Calculated properties

W3Se3S2Te (Cm), +6.75% shear strain between [100] and [010] | r2SCAN+D3(BJ) | E_onset (α = 10 μm⁻¹) 1.793 eV | optical reflectivity at a wavelength of 589 nm 40.12 % | refractive index n (λ = 589 nm) 4.374 | extinction coefficient at 589 nm 0.584 | refractive index n (λ = 193 nm) 2.043 | extinction coefficient at 193 nm 2.287
monoclinic Pb6S2SeTe3 (C2/m) | SevenNet-0 (machine-learned potential) | modulus of rigidity (Hill average) 18.18 GPa | VRH-averaged elastic modulus E 47.46 GPa | ν (Hill average) 0.305 | longitudinal sound speed in the polycrystalline material 2.898 km s⁻¹ | aggregate shear-wave velocity V_S 1.535 km s⁻¹ | Debye temperature (elastic) 161.4 K
tetragonal thallium nickel hydride Tl2NiH4 (I4/mmm) | SCAN | calculated band gap 0.00 eV
CuAl2O4 (Fd-3m), -1% uniaxial strain along [111] | GGA-PBEsol | density of states within about 0.4 eV of the Fermi energy 0.484 states/eV per atom | near-E_F spin polarization -69.03 % | max. atomic spin moment m_s 0.635 Bohr magnetons | strain energy per atom 0.650 meV atom⁻¹ | longitudinal stress in uniaxial tension (+) or compression (−) -2.113 GPa